double perovskite Pb2MgTeO6 (Fm-3m, cubic) by r2SCAN -> ⟨q_Bader⟩(Pb) 1.44 e, ⟨q_Bader⟩(Mg) 1.78 e, ⟨q_Bader⟩(Te) 3.47 e, ⟨q_Bader⟩(O) -1.36 e
tetragonal Ga5 Ti2 Zr1 (I4/mmm, tetragonal) by r2SCAN -> atomic volume 16 Å³ per atom